DFT results

| formula | space group | functional | remark | energy relative to the composition-weighted average of MgInCl3 and MgInBr3 in their Pm-3m forms [meV per atom] |
|---|---|---|---|---|
| Mg2In2BrCl5 | I4/mmm | PBEsol | doubtful: the cell and its end members may not have kept one structure | 0.888 |